Ge2ScSbTe5 (space group Cm); DFT-PBEsol (remark: doubtful: the gap is so narrow that the bands may be inverted); electron band mass 0.12 m_e
Ta4WHfC6 (space group P3m1); PET-OMAD-S (machine-learned potential); bulk modulus B 303 GPa